Crystal; Symmetry; Theory; Calculated electronic band gap [eV]
Au2CaNaP2; P-3m1; r²SCAN; 0.00
NaAgBi2S4; P2/m; r²SCAN; 0.93
Ba2Ag2O; Ibam; HSE; 0.00
BiAgLi2Se3; R3m; G0W0 with spin-orbit coupling; 0.68
YBeCl; P-3m1; r²SCAN+rVV10; 0.00
Cd5Te4Cl2; P42/nmc; r²SCAN+rVV10; 1.36
RbIClF; Cm; HSE; 3.70
cryolite-type YNa3Cl6; -; r²SCAN; 5.77